Within r2SCAN, GeHfMo [P31m] is found to have a length of lattice vector a of 7.137 Å and a length of lattice vector c of 3.486 Å.
Within HISS, the neutral V_Y defect (14-fold site) in Ni₂SnY₅ [Fmmm] (periodic cell with 32 atoms) is found to have an electronic DOS in a window of about ±0.4 eV centered on the Fermi energy of 0.747 states/eV per atom.
EuHgPb [P63mc] was studied in PBEsol+SOC, where its calculated energy gap equals 0.00 eV.
The (10-10) surface of La3IrPd2Sn3 [P-62m] (19.6 Å film) was studied in r2SCAN+SOC, where its electronic DOS in a window of about ±0.2 eV centered on the Fermi energy equals 0.401 states/eV per atom.